Simulation summary

r2SCAN run on BaMg₂Sn₂Sr (space group P-3m1, trigonal), 119Sn Mössbauer spectrum finished: isomer shift at Sn nuclei (CaSnO₃ or SnO₂ standard) = 1.80 mm/s, tin quadrupole splitting Δ = -0.03 mm/s, EFG Vzz (Sn) = 0.36 ×10²¹ V/m², quadrupole asymmetry parameter for tin = 0.00
r2SCAN run on AgBa₄In₃ (space group P4/mmm, tetragonal) (remark: metallic, and in good metals electrons carry most of the heat) finished: bulk modulus divided by modulus of rigidity = 1.63, compressional wave velocity = 2.76 km s⁻¹, S-wave velocity VS = 1.60 km s⁻¹, mean sound speed = 1.78 km s⁻¹, ΘD = 158 K, minimum lattice contribution to the thermal conductivity = 0.30 W m⁻¹ K⁻¹